Calculated properties

monoclinic Cs4Hg2Te3S [Pm] by DFT (PBEsol) (remark: doubtful) → hole mass (harmonic mean over directions) 1.820 m_e
alpha-PtO2 [P-3m1], 2D form, 1-layer by DFT-LDA → hole mass (harmonic mean over directions) 3.410 m_e
tetragonal Sb2O2BrI [P4mm], 2D form, 2-layer by DFT-LDA (remark: doubtful) → hole mass (harmonic mean over directions) 0.476 m_e
monoclinic Mo2S3Se [Pm], 2D form, 1-layer by r2SCAN+D3(BJ) (remark: doubtful) → hole mass (harmonic mean over directions) 3.100 m_e
tetragonal K2PdCl4 [P4/mmm] by DFT-LDA (remark: doubtful) → hole mass (harmonic mean over directions) 2.585 m_e
orthorhombic HfSnS4 [Imma] by DFT (PBE) (remark: doubtful) → hole mass (harmonic mean over directions) 0.728 m_e
hexagonal Y2ScAlO6 [P-6m2] by WC → hole mass (harmonic mean over directions) 1.405 m_e
K4ZnAsP [R3m] by r2SCAN meta-GGA (remark: doubtful) → hole mass (harmonic mean over directions) 2.379 m_e